| Compound | System | Method | Remark | Result |
|---|---|---|---|---|
| elementary step *SiOC(CH3)(CHC(CH3)(O)) → *acac + *Si over Rh(100) | acac: acetylacetonate | r2SCAN+rVV10//rev-vdW-DF2 | the same calculation in rev-vdW-DF2 missed its lab check; the barrier may be too low, as DFT didn't follow the whole path | activation barrier from the adsorbed reactant 0.57 eV |
| the reaction CH2CH(CH2)NC(CH3)NC(CH2)CH2* → CH3CNCH(CH2)CH2* + CH2C(CH2)N* on Al-terminated NiAl(100) | - | r2SCAN+rVV10//rev-vdW-DF2 | the same calculation in rev-vdW-DF2 missed its lab check | activation barrier from the adsorbed reactant 1.02 eV |
| CH3CH2CH* → CH3CH2C* + H* step on a η2-CuAl(001) slab with Al/Cu termination, Miller indices referred to axes b < c < a | - | r2SCAN+rVV10//rev-vdW-DF2 | the same calculation in rev-vdW-DF2 missed its lab check | activation barrier from the adsorbed reactant 1.48 eV |
| surface reaction Ru(acac)3(ads) → Ru(acac)2(ads) + acac(ads) on Ru(10-15) at an initial Al coverage of 5.9 nm⁻² | 1.69 nm² cell, acac: acetylacetonate | optB88-vdW//rev-vdW-DF2 | the same calculation in rev-vdW-DF2 missed its lab check on clean surfaces' barriers; a lower path, on which other bonds change too, may exist | activation barrier from the adsorbed reactant 1.39 eV; energy of the transition state relative to the gas-phase reactant -1.49 eV |
| elementary reaction cyclo[C(CH2CH3)(SiCl3)CHCHCHCH]_ads → cyclo[C(CH2CH3)(SiCl2)CHCHCHCH]_ads + Cl_ads over Ni/Si-terminated NiSi(010) (axis setting b < a < c) | - | RPBE//rev-vdW-DF2 | may include a sideways shift of the top layer, which this method favours | activation barrier from the adsorbed reactant 1.66 eV; energy of the transition state relative to the gas-phase reactant 1.23 eV |
| Ti(CH2)Cl3* dissociating to TiCl3* + CH2* on Si/Ti-terminated C54 TiSi2(131) in the a < b < c axis convention | - | r2SCAN+rVV10//rev-vdW-DF2 | the same calculation in rev-vdW-DF2 missed its lab check | activation barrier from the adsorbed reactant 0.61 eV |
| elementary step CH3CH(CH)N* → CH3C(CH)N* + H* at the Co/Si-terminated (110) surface of CoSi2 | - | optB88-vdW//rev-vdW-DF2 | the same calculation in rev-vdW-DF2 missed its lab check | activation barrier from the adsorbed reactant 0.80 eV |
| the reaction CHCHCHC* → CCHCHC* + H* on Al/Ru-terminated RuAl(110) | - | rev-vdW-DF2 | this method missed its lab check | activation barrier from the adsorbed reactant 0.19 eV |
| (CH3)3CNH2* → CH3C(CH2)(CH3)NH2* + H* on Ir(111) already carrying 2.9 × 10¹⁴ PF3/cm² | 1.03 nm² of surface per periodic cell | rev-vdW-DF2 | this method missed its lab check on clean surfaces' barriers | activation barrier from the adsorbed reactant 0.84 eV; energy of the transition state less that on the clean surface, both relative to the gas 0.09 eV |
| the reaction SiHCl3* → SiCl3* + H* on Ru/Si-terminated CsCl-type RuSi(110) precovered with 16.5 Ru per nm² | 0.97 nm² cell | optB88-vdW//rev-vdW-DF2 | the same calculation in rev-vdW-DF2 missed its lab check on clean surfaces' barriers; the program warned about an electronic state; an adsorbed state may be short-lived; it may split as it lands; the saddle is mainly another motion than the bond's breaking | activation barrier from the adsorbed reactant 0.12 eV |
| surface reaction CH3OH_ads → CH2OH_ads + H_ads on Mo(321) with 10.8 × 10¹⁴ cm⁻² of preadsorbed F | 1.11 nm² of surface per periodic cell | RPBE//rev-vdW-DF2 | the reactant is unbound in this method, so this means little | activation barrier from the adsorbed reactant 1.38 eV |
| Al(C2H5)Cl2* dissociation to Al(C2H5)Cl* + Cl* on the (110) face of Al-terminated D0₂₃ (ZrAl3-type) ZrAl3 | - | RPBE//rev-vdW-DF2 | - | activation barrier from the adsorbed reactant 0.09 eV; energy of the transition state relative to the gas-phase reactant -0.96 eV |